Computed values

When the reaction N-H* + W(NtBu)2(NMe2)2 → N-W(NtBu)(NHtBu)(NMe2)2* (addition across a double bond) on β-Si3N4(0001) terminated with 6.0 NH2 and 6.0 NH groups per nm² (cell area 1.50 nm²) is calculated with r²SCAN+rVV10 (remark: charges from the smooth valence density), the QTAIM charge on the reacting H atom at the transition state is 0.49 e and the QTAIM charge on the reacting W atom at the transition state is 2.50 e.